Q: What does SevenNet-l3i5 (machine-learned potential) give for BiRuO<sub>3</sub> (R3c) (uniaxial [0001] strain of -0.75%)?
A: The E<sub>strain</sub> is 0.144 meV/atom and the tension-positive uniaxial stress is -0.499 GPa.

Task: estimate the LDA result for PtS<sub>2</sub> (P-3m1) (uniaxial [1-100] strain of -1.6%).
Answer: E<sub>strain</sub> 2.378 meV/atom and tension-positive uniaxial stress -2.759 GPa

Task: estimate the PBE+D3(BJ) result for Mo<sub>4</sub>Se<sub>5</sub>Te<sub>3</sub> (P3m1) ((0001)-plane biaxial strain: +3.6%, cell clamped out of plane).
Answer: E<sub>strain</sub> 31.04 meV/atom and mean in-plane stress σ<sub>∥</sub> (positive = tensile) 6.258 GPa

Task: estimate the PBE result for RuIr (P-6m2) (ε<sub>biax</sub> = -2.4% in the (0001) plane) (remark: doubtful).
Answer: E<sub>strain</sub> 36.06 meV/atom

Q: What does r²SCAN+D3(BJ)-ATM give for HfZrO<sub>4</sub> (I-4m2) (shear strain of +4.5% between the [110] and [001] directions)?
A: The E<sub>strain</sub> is 2.013 meV/atom and the shear stress τ is 1.046 GPa.

Q: What does PBEsol give for MgGeO<sub>3</sub> (C2/m) (ε<sub>biax</sub> = -1.5% in the (001) plane)?
A: The E<sub>strain</sub> is 3.238 meV/atom and the mean in-plane stress σ<sub>∥</sub> (positive = tensile) is -3.309 GPa.

Task: estimate the r2SCAN result for Ta<sub>3</sub>VO<sub>10</sub> (Pm) (ε<sub>biax</sub> = -1.5% in the (100) plane).
Answer: E<sub>strain</sub> 8.385 meV/atom and mean in-plane stress σ<sub>∥</sub> (positive = tensile) -6.688 GPa

Q: What does optB86b-vdW give for Sn<sub>4</sub>S<sub>3</sub>Se<sub>2</sub>Te<sub>3</sub> (Pm) (-3.6% uniaxial deformation along [010], cell otherwise fixed) (remark: doubtful: it includes the strain energy of another functional's geometry)?
A: The E<sub>strain</sub> is 13.67 meV/atom.

Task: estimate the PBEsol result for Pb<sub>2</sub>SnS<sub>2</sub>Se (Imm2) (+2% uniaxial deformation along [100], cell otherwise fixed).
Answer: E<sub>strain</sub> 2.820 meV/atom and tension-positive uniaxial stress 1.888 GPa

Task: estimate the PET-OMat-S (machine-learned potential) result for Co<sub>2</sub>NiSi<sub>6</sub> (P-3m1) (shear strain of +3.6% between the [1-100] and [11-20] directions).
Answer: E<sub>strain</sub> 3.217 meV/atom and shear stress τ 2.164 GPa

Q: What does PET-OMat-S (machine-learned potential) give for Sc<sub>2</sub>InAlN<sub>4</sub> (C2/m) (+2.4% uniaxial deformation along [100], cell otherwise fixed)?
A: The E<sub>strain</sub> is 7.228 meV/atom and the tension-positive uniaxial stress is 8.464 GPa.

Q: What does rSCAN give for GaAlP<sub>2</sub> (P-4m2) (uniaxial [100] strain of -0.75%)?
A: The E<sub>strain</sub> is 0.570 meV/atom and the tension-positive uniaxial stress is -1.183 GPa.